monoclinic O8SnTi3 (P2)
functional: r2SCAN+rVV10
volume: 10.6 Å³/atom